First-principles data

r2SCAN+rVV10 predicts that tetrakis(ethylmethylamido)hafnium adsorbed on alpha-cristobalite SiO₂(101) with 4.9 surface hydroxyls per nm² present as single silanols (1.63 nm² cell) (remark: not checked against measurements) has a non-dissociative adsorption energy (negative if bound) of -1.17 eV.